Calculated properties

crystal & case & functional & remark & result \\
\hline
CHC on the (0001) surface of ruthenium precovered with 11.8 fluorine atoms per nm² & 1.02 nm² cell & rev-vdW-DF2 & this method missed its lab check on clean surfaces & E_f (vs. CH₄(g), H₂(g)) 3.79 eV; change in E_ads with respect to the pristine surface (positive = less strongly bound) 1.95 eV \\
ZnI/Mo(110) & - & RPBE//rev-vdW-DF2 & the same calculation in rev-vdW-DF2 missed its lab check; a bond is so stretched that an adsorbate may be little more than its pieces & formation energy with Zn(s), HI(g) and H₂(g) as reference states -2.22 eV \\